compound & symmetry & case & theory & remark & result \\
\hline
Pb$_3$O$_4$ & Pbam & holes in the valence band & r²SCAN+SOC & - & thermoelectric power at 600 K and a carrier density of 1e+18 cm⁻³ 516 μV/K; thermoelectric power at 600 K and a carrier density of 1e+19 cm⁻³ 321 μV/K; thermoelectric power at 600 K and a carrier density of 1e+20 cm⁻³ 146 μV/K; thermoelectric power at 600 K and a carrier density of 1e+21 cm⁻³ 71 μV/K \\
Al$_2$(HPO$_3$)$_3$ & P6$_3$/m & - & HSE06 hybrid DFT & - & ε$_{inf}$ 2.44; RI 1.56; double refraction 0.016; reflectance R (hν < E$_g$) 0.048; electronic polarisability 14.8 Å³ per formula unit \\
Sr$_2$Fe$_3$O$_3$Se$_2$ & Pbam & - & r2SCAN meta-GGA & - & Sr root mean square displacement (1D RMSD) at 298 K 0.093 Å; Fe root mean square displacement (1D RMSD) at 298 K 0.096 Å; O root mean square displacement (1D RMSD) at 298 K 0.095 Å; Se root mean square displacement (1D RMSD) at 298 K 0.086 Å \\
19H-SiC & - & - & r2SCAN meta-GGA & signs depend on the cell's orientation & piezoelectric charge coefficient d15 0.1 pC/N; piezoelectric charge coefficient d22 0.0 pC/N; piezoelectric charge coefficient d31 0.0 pC/N; piezoelectric charge coefficient d33 0.2 pC/N \\
SrAlSiN3 & P21 & - & r2SCAN meta-GGA & signs depend on the cell's orientation & electro-optic coefficient r$_{22}$ 1.57 pm/V; electro-optic coefficient r$_{61}$ -0.43 pm/V; electro-optic coefficient r$_{41}$ 0.26 pm/V; electro-optic coefficient r$_{63}$ 0.25 pm/V; electro-optic coefficient r$_{52}$ 0.21 pm/V; electro-optic coefficient r$_{32}$ 0.18 pm/V \\
Ca$_2$(CN$_2$)F$_2$ & P-3m1 & holes in the valence band & HSE06+SOC & The holes are so heavy that they may hop rather than move in bands, which the calculation assumes & thermoelectric power at 900 K and a carrier density of 1e+18 cm⁻³ 874 μV/K; thermoelectric power at 900 K and a carrier density of 1e+19 cm⁻³ 675 μV/K; thermoelectric power at 900 K and a carrier density of 1e+20 cm⁻³ 477 μV/K; thermoelectric power at 900 K and a carrier density of 1e+21 cm⁻³ 278 μV/K \\
V$_2$CAs & P6$_3$/mmc & - & r2SCAN meta-GGA & - & average on-site harmonic force constant for vanadium 219 N/m; average on-site harmonic force constant for carbon 249 N/m; average on-site harmonic force constant for arsenic 191 N/m \\
Gd$_2$WO$_6$ & P2/c & T/K = 600 & r2SCAN meta-GGA & - & median mean free path of heat carriers 19 nm; median group velocity of heat-carrying phonons 2.6 km/s; κ-weighted median phonon relaxation time 6.1 ps \\
NaBeAs & P6$_3$/mmc & mobile electrons & HSE06+SOC & - & thermoelectric power at 600 K and a carrier density of 1e+18 cm⁻³ -687 μV/K; thermoelectric power at 600 K and a carrier density of 1e+19 cm⁻³ -489 μV/K; thermoelectric power at 600 K and a carrier density of 1e+20 cm⁻³ -295 μV/K; thermoelectric power at 600 K and a carrier density of 1e+21 cm⁻³ -129 μV/K \\
CuAlGeSe$_4$ & I-4 & - & r2SCAN meta-GGA & - & phonon contribution to the Helmholtz free energy (T = 50 K) 32 meV atom⁻¹; phonon contribution to the Helmholtz free energy (T = 100 K) 27 meV atom⁻¹; phonon contribution to the Helmholtz free energy (T = 200 K) 7 meV atom⁻¹; phonon contribution to the Helmholtz free energy (T = 298 K) -23 meV atom⁻¹; phonon contribution to the Helmholtz free energy (T = 600 K) -160 meV atom⁻¹; phonon contribution to the Helmholtz free energy (T = 1000 K) -401 meV atom⁻¹ \\
MgHg3S4 & P-43m & electrons & HSE06+SOC & - & thermoelectric power at 300 K and a carrier density of 1e+18 cm⁻³ -243 μV/K; thermoelectric power at 300 K and a carrier density of 1e+19 cm⁻³ -88 μV/K; thermoelectric power at 300 K and a carrier density of 1e+20 cm⁻³ -25 μV/K \\
Cu$_2$BeGeTe$_4$ & I-4 & T/K = 600 & r²SCAN+rVV10 & - & lattice heat conductivity 5.5 W m-1 K-1; isotopically pure κ$_{ph}$ 5.6 W m-1 K-1; lattice thermal conductivity at a grain size of 100 nm 2.9 W m-1 K-1; lattice thermal diffusivity 3.4 mm²/s; C$_V$/V 1.61 MJ/(m³ K); anharmonic phonon line width in % of frequency (heat-capacity-weighted average) 3.1 \\